one Fe atom on substrate-free graphene with a hexagonal six-atom vacancy whose 6 undercoordinated edge atoms are exchanged for N, where it lands by r2SCAN+rVV10 (remark: the spin state depends on the k-mesh) -> Hirshfeld magnetic moment of Fe 3.46 μB, total spin moment M_tot 3.03 μB